Computed values

compound & case & functional & remark & binding energy E_b of the magnesium 2p3/2 level with respect to the vacuum level of the surface without adsorbates (calibrated to one measured line) [eV] \\
\hline
a-InGaZnO4 (6.9 OH/nm²) & Mg atom (in HMgO; bonded to O, and to 3 O of the surface) of the adsorbed product of the step O-Mg(C5H5)* + H2O → O-Mg(OH)* + CpH (earlier: MgCp2 binds at O-H and loses Cp as CpH), adsorbed at an areal density of 0.86/nm² & r²SCAN ΔSCF on r²SCAN+rVV10 geometries & its lab check passed, but had no case like this; one small patch, and a learned potential made the glass; the surface is metastable, as it has a lower form; its calibration, in a metal, may not carry over; the product may have lower forms & 55.68 \\
(NH2 + H)/Si(100)-(2×1) (one pair per dimer, all NH2 on one side of the row) & Mg atom (bonded to 7 C, and to 2 N of the surface) of intact adsorbed MgCp2, adsorbed at an areal density of 0.85/nm² & r²SCAN ΔSCF on r²SCAN+rVV10 geometries & its lab check passed, but had no case like this; partly dissociated, with a bond stretched by over 18%; its calibration, in a metal, may not carry over & 54.42 \\